the reaction Mo(CH2CHCH2)Cp(CO)2* → MoCp(CO)2* + CH2CHCH2* on Mo(110) precovered with 11.4 H per nm², 1.75 nm² cell by harmonic transition-state theory on RPBE//rev-vdW-DF2 (remark: an adsorbed state may be short-lived; the path may rise further; only an estimate, as no saddle converged; may be too fast, as any rise to the separated fragments isn't counted) → decadic logarithm of the forward rate coefficient in s⁻¹ at 200 °C 10.8, decadic logarithm of the forward rate coefficient in s⁻¹ at 300 °C 11.2, decadic logarithm of the forward rate coefficient in s⁻¹ at 400 °C 11.6
splitting of an adsorbed CCHCHCHCHC molecule into 2 CHCHC adspecies on Ru(10-15) by harmonic transition-state theory on r²SCAN+rVV10//rev-vdW-DF2 (remark: the same calculation in rev-vdW-DF2 missed its lab check on barriers) → decadic logarithm of the forward rate coefficient in s⁻¹ at 200 °C 5.8, decadic logarithm of the forward rate coefficient in s⁻¹ at 300 °C 7.0, decadic logarithm of the forward rate coefficient in s⁻¹ at 400 °C 7.9, log₁₀(k_−1/s⁻¹), reverse step, per site with θ = 1 for each reacting adsorbate, T = 300 °C 4.0
CH3CHCH2* → CH2CHCH2* + H* on Rh(111) already carrying 9.9 × 10¹⁴ CO/cm², 1.01 nm² cell by harmonic transition-state theory on optB88-vdW//rev-vdW-DF2 (remark: the same calculation in rev-vdW-DF2 missed its lab check on clean surfaces' barriers) → decadic logarithm of the forward rate coefficient in s⁻¹ at 200 °C 9.4, decadic logarithm of the forward rate coefficient in s⁻¹ at 300 °C 9.9, decadic logarithm of the forward rate coefficient in s⁻¹ at 400 °C 10.3, log₁₀(k_−1/s⁻¹), reverse step, per site with θ = 1 for each reacting adsorbate, T = 300 °C 8.1
the reaction Ti(N(CH3)2)2(NH3)Cl2* → Ti(N(CH3)2)2Cl2* + NH3* on N/Ti-terminated TiN(100) by harmonic transition-state theory on rev-vdW-DF2 (remark: this method missed its lab check on barriers) → decadic logarithm of the forward rate coefficient in s⁻¹ at 200 °C 0.5, decadic logarithm of the forward rate coefficient in s⁻¹ at 300 °C 2.8, decadic logarithm of the forward rate coefficient in s⁻¹ at 400 °C 4.4, log₁₀(k_−1/s⁻¹), reverse step, per site with θ = 1 for each reacting adsorbate, T = 300 °C 3.1
surface reaction CH3C(CH)(CH3)NH2_ads → CH3C(CH)CH3_ads + NH2_ads over Cu(111) by harmonic transition-state theory on RPBE//rev-vdW-DF2 → decadic logarithm of the forward rate coefficient in s⁻¹ at 200 °C 2.4, decadic logarithm of the forward rate coefficient in s⁻¹ at 300 °C 4.4, decadic logarithm of the forward rate coefficient in s⁻¹ at 400 °C 5.8, log₁₀(k_−1/s⁻¹), reverse step, per site with θ = 1 for each reacting adsorbate, T = 300 °C 3.1
the reaction TiHI3* → TiI3* + H* on Al-terminated γ-TiAl(110) by harmonic transition-state theory on r²SCAN+rVV10//rev-vdW-DF2 (remark: the same calculation in rev-vdW-DF2 missed its lab check on barriers; the energy of spin polarization is rev-vdW-DF2's; the slab's lower magnetic state isn't used) → decadic logarithm of the forward rate coefficient in s⁻¹ at 200 °C 9.5, decadic logarithm of the forward rate coefficient in s⁻¹ at 300 °C 10.0, decadic logarithm of the forward rate coefficient in s⁻¹ at 400 °C 10.5, log₁₀(k_−1/s⁻¹), reverse step, per site with θ = 1 for each reacting adsorbate, T = 300 °C 8.8
surface reaction Zn(C2H5)F_ads → ZnF_ads + C2H5_ads over W(110) by harmonic transition-state theory on RPBE//rev-vdW-DF2 (remark: an adsorbate has partly split; no saddle, as the path falls straight to the products; further bonds break past the saddle) → decadic logarithm of the forward rate coefficient in s⁻¹ at 200 °C 5.9, decadic logarithm of the forward rate coefficient in s⁻¹ at 300 °C 6.8, decadic logarithm of the forward rate coefficient in s⁻¹ at 400 °C 7.4
reaction Ir(EtCp)* → Ir(cyclo[C(CHCH3)CHCHCHCH])* + H* on Ir(111) by harmonic transition-state theory on optB88-vdW//rev-vdW-DF2 (remark: the same calculation in rev-vdW-DF2 missed its lab check on barriers) → decadic logarithm of the forward rate coefficient in s⁻¹ at 200 °C 5.5, decadic logarithm of the forward rate coefficient in s⁻¹ at 300 °C 6.8, decadic logarithm of the forward rate coefficient in s⁻¹ at 400 °C 7.7, log₁₀(k_−1/s⁻¹), reverse step, per site with θ = 1 for each reacting adsorbate, T = 300 °C 8.6
reaction HCl* → Cl* + H* on Si-terminated CoSi2(111) precovered with 5.4 SiCl per nm², 1.12 nm² cell by harmonic transition-state theory on r²SCAN+rVV10//rev-vdW-DF2 (remark: the same calculation in rev-vdW-DF2 missed its lab check on clean surfaces' barriers) → decadic logarithm of the forward rate coefficient in s⁻¹ at 200 °C 10.2, decadic logarithm of the forward rate coefficient in s⁻¹ at 300 °C 10.5, decadic logarithm of the forward rate coefficient in s⁻¹ at 400 °C 10.8, log₁₀(k_−1/s⁻¹), reverse step, per site with θ = 1 for each reacting adsorbate, T = 300 °C 3.7, log10 of the probability of reaction per impinging gas molecule at 300 °C, provided the layer does not block it -1.0
SiI2OH* → SiI2* + OH* on Si-terminated tetragonal WSi2(112) by harmonic transition-state theory on optB88-vdW//rev-vdW-DF2 (remark: the same calculation in rev-vdW-DF2 missed its lab check on barriers; no saddle, as the path falls straight to the products) → decadic logarithm of the forward rate coefficient in s⁻¹ at 200 °C 12.5, decadic logarithm of the forward rate coefficient in s⁻¹ at 300 °C 12.5, decadic logarithm of the forward rate coefficient in s⁻¹ at 400 °C 12.5
the reaction Co(iPr-amd)* + H* → Co* + HiPr-amd* on Al/Co-terminated CoAl(110), HiPr-amd: N,N'-diisopropylacetamidine, iPr-amd: N,N'-diisopropylacetamidinate by harmonic transition-state theory on r²SCAN+rVV10//rev-vdW-DF2 (remark: the same calculation in rev-vdW-DF2 missed its lab check on barriers; the energy of spin polarization is rev-vdW-DF2's; the program warned about an electronic state; the saddle is only one stage's, and another may be higher; DFT didn't follow the whole path; the slab's lower magnetic state isn't used) → 200 °C forward rate constant per site at unit coverages, log10(k/s⁻¹) -6.1, 300 °C forward rate constant per site at unit coverages, log10(k/s⁻¹) -2.7, 400 °C forward rate constant per site at unit coverages, log10(k/s⁻¹) -0.2, log₁₀(k_−1/s⁻¹), reverse step, per site with θ = 1 for each reacting adsorbate, T = 300 °C 6.7
N(CH3)2* → CH3NCH2* + H* on Ru/Si-terminated RuSi(110) with the CsCl structure by harmonic transition-state theory on rev-vdW-DF2 (remark: this method missed its lab check on barriers) → decadic logarithm of the forward rate coefficient in s⁻¹ at 200 °C 6.3, decadic logarithm of the forward rate coefficient in s⁻¹ at 300 °C 7.4, decadic logarithm of the forward rate coefficient in s⁻¹ at 400 °C 8.2, log₁₀(k_−1/s⁻¹), reverse step, per site with θ = 1 for each reacting adsorbate, T = 300 °C 7.6
reaction Al(Me-amd)(C2H5)2* → Al(C2H5)2* + Me-amd* on Al-terminated θ-CuAl2(001), Me-amd: N,N'-dimethylacetamidinate by harmonic transition-state theory on rev-vdW-DF2 (remark: this method missed its lab check on barriers; a lower path, on which other bonds change too, may exist; DFT didn't follow the whole path) → decadic logarithm of the forward rate coefficient in s⁻¹ at 200 °C -1.0, decadic logarithm of the forward rate coefficient in s⁻¹ at 300 °C 1.6, decadic logarithm of the forward rate coefficient in s⁻¹ at 400 °C 3.5, log₁₀(k_−1/s⁻¹), reverse step, per site with θ = 1 for each reacting adsorbate, T = 300 °C 2.0, log10 of the probability of reaction per surface impingement from the gas at 300 °C -5.0
the reaction TiBr4* → TiBr3* + Br* on Si-terminated C54-TiSi2(111) precovered with 10.3 Cl per nm², 1.36 nm² cell by harmonic transition-state theory on optB88-vdW//rev-vdW-DF2 (remark: the same calculation in rev-vdW-DF2 missed its lab check on clean surfaces' barriers; the surface itself rearranges; the layer rearranges into a lower form than its reference; it may split as it lands; the layer has a lower arrangement that the search missed; the saddle has no imaginary mode on a rigid slab; counts from the reactant's rearranged layer; the top may be too high, as its layer is in a higher form than the reactant's; may include a further rebuilding of the surface; may be too fast, as any rise to the separated fragments isn't counted) → decadic logarithm of the forward rate coefficient in s⁻¹ at 200 °C 1.4, decadic logarithm of the forward rate coefficient in s⁻¹ at 300 °C 3.2, decadic logarithm of the forward rate coefficient in s⁻¹ at 400 °C 4.4
dissociation of adsorbed Al(CH3CH(CH2)CH3)Br into adsorbed Al(CH3CH(CH2)CH3) and adsorbed Br on the Al-terminated Al3Ta(110) surface by harmonic transition-state theory on r²SCAN+rVV10//rev-vdW-DF2 (remark: the same calculation in rev-vdW-DF2 missed its lab check on barriers) → decadic logarithm of the forward rate coefficient in s⁻¹ at 200 °C 7.7, decadic logarithm of the forward rate coefficient in s⁻¹ at 300 °C 8.6, decadic logarithm of the forward rate coefficient in s⁻¹ at 400 °C 9.2, log₁₀(k_−1/s⁻¹), reverse step, per site with θ = 1 for each reacting adsorbate, T = 300 °C 12.2
the reaction Ni(CH3CH(CH3)NC(CH3)NC(CH3)CH3)(iPr-amd)* → Ni(iPr-amd)* + CH3CH(CH3)NC(CH3)NC(CH3)CH3* on Al/Ni-terminated NiAl(110), iPr-amd: N,N'-diisopropylacetamidinate by harmonic transition-state theory on optB88-vdW//rev-vdW-DF2 (remark: the same calculation in rev-vdW-DF2 missed its lab check on barriers) → decadic logarithm of the forward rate coefficient in s⁻¹ at 200 °C 5.4, decadic logarithm of the forward rate coefficient in s⁻¹ at 300 °C 7.0, decadic logarithm of the forward rate coefficient in s⁻¹ at 400 °C 8.1, log₁₀(k_−1/s⁻¹), reverse step, per site with θ = 1 for each reacting adsorbate, T = 300 °C 3.7
loss of one H atom from adsorbed CH2CCHCCH to the Al/Rh-terminated RhAl(110) surface, leaving CH2CCHCC* and H* by harmonic transition-state theory on r²SCAN+rVV10//rev-vdW-DF2 (remark: the same calculation in rev-vdW-DF2 missed its lab check on barriers) → decadic logarithm of the forward rate coefficient in s⁻¹ at 200 °C 1.3, decadic logarithm of the forward rate coefficient in s⁻¹ at 300 °C 3.4, decadic logarithm of the forward rate coefficient in s⁻¹ at 400 °C 4.9, log₁₀(k_−1/s⁻¹), reverse step, per site with θ = 1 for each reacting adsorbate, T = 300 °C 6.9, log10 of the probability of reaction per surface impingement from the gas at 300 °C 0.0
the reaction Ni(Cp)* → Ni(cyclo[CCHCHCHCH])* + H* on Si-terminated NiSi2(111) by harmonic transition-state theory on rev-vdW-DF2 (remark: this method missed its lab check on barriers) → decadic logarithm of the forward rate coefficient in s⁻¹ at 200 °C -4.5, decadic logarithm of the forward rate coefficient in s⁻¹ at 300 °C -1.4, decadic logarithm of the forward rate coefficient in s⁻¹ at 400 °C 0.8, log₁₀(k_−1/s⁻¹), reverse step, per site with θ = 1 for each reacting adsorbate, T = 300 °C -0.7